Q: What does HSE give for Sr₂PdAl₂Ga (P-6m2)?
A: The transverse wave speed cT in a polycrystalline solid is 2.262 km/s and the Debye temperature from elastic constants is 254.2 K.